Calculated properties

Compound	Space group	System	Theory	Remark	Result
Zn₂Ge₂AsP₃	C2	Fe_Zn	HSE06	-	acceptor ionization energy (0/−) 1.30 eV; charge-state transition level (0/−) under the CBM 0.50 eV
L12 Pt3Zn	Pm-3m	(111) surface, ending in Pt3Zn over Pt3Zn	r²SCAN	-	work function 5.2 eV
Zn2WO4	C2/c	Dy on Zn's site	r2SCAN with HSE06 band edges	further charges may be stable	ZPL energy for hole capture by the -3 charge state 1.24 eV; dFC (hole capture, initial charge state -3) 0.68 eV; mean energy of the phonons coupled to hole capture by a centre of charge -3 19 meV; Huang–Rhys factor (lower bound) for hole capture in the -3 charge state 36.3; classical barrier ΔEb for non-radiative hole capture in the -3 charge state 0.12 eV; peak photon energy emitted if hole capture by the -3 charge state is radiative 0.56 eV
IrV3O9	C2/c	F on O's site, site 8f at 0.1 0.39 0.91, in the growth that favours it most	r2SCAN with HSE06 band edges	further charges may be stable	formation energy with the Fermi level at midgap 1.00 eV
TaON	C2/m	interstitial Ta	HSE06	further charges may be stable	charge-state transition level (5+/3+) referenced to the VBM 2.30 eV; charge-state transition level (5+/3+) under the CBM 1.08 eV; charge-state transition level (3+/2+) referenced to the VBM 3.03 eV; charge-state transition level (3+/2+) under the CBM 0.34 eV; charge-state transition level (2+/+) referenced to the VBM 3.05 eV; charge-state transition level (2+/+) under the CBM 0.33 eV
sinoite (disilicon dinitride oxide)	-	V_Si	HSE06	v_Si(-4) may not be converged; v_Si can rearrange into a lower defect	total spin moment for q = -4 0 Bohr magnetons
AgIn2AsS2	I-4m2	N on S's site	r2SCAN+rVV10 with HSE06 band edges	further charges may be stable	no. of unpaired electrons for defect charge 0 1; no. of unpaired electrons for defect charge -1 0.00
InCrO₄F(001) surface	C2/m	terminated by O over Cr, from the bulk band edges	HSE06	-	CBM depth below vacuum 5.9 eV
Ag2CdSnTe4	I-42m	(110) surface, ending in CdSnTe2 over Ag2Te2	r2SCAN+rVV10	-	work function 5.2 eV
AgCd₂GaS₄	I4̄2m	V_Ga	r2SCAN with HSE06 band edges	further charges may be stable	no. of unpaired electrons for defect charge -3 0.00
TiNb₃O₆	R3̄	V_O, site 18f at 0.03 0.21 0.67, in the growth that favours it most	r2SCAN with HSE06 band edges	-	formation energy with the Fermi level at midgap 1.35 eV
AsSF	P2₁/m	S_F	DD-RSH-CAM	-	charge-state transition level (+/0) referenced to the VBM 1.37 eV; donor ionization energy (+/0) 2.87 eV; acceptor ionization energy (0/−) 1.61 eV; charge-state transition level (0/−) under the CBM 2.63 eV
LaIr₂Si(010) surface	Cmcm	terminated by Ir over La	r²SCAN	-	surface energy 1.4 J/m2
α'-strontium orthosilicate(100) surface	-	terminated by half a layer of Sr₂O₂ over Sr, O, 2 O, Si, Si, 2 O, O, Sr and Sr₂O₂, from the bulk band edges	HSE06	-	valence band maximum below the vacuum level 5.2 eV
chromium monogermanide(110) surface	P2₁3	terminated by Ge over CrGe	r²SCAN	-	atom-projected moment m of the Cr atoms closest to the surface 3.09 Bohr magnetons
La₂WO₆(010) surface	Pmn2₁	terminated by O over 2 O	r²SCAN	-	surface energy 0.7 J/m2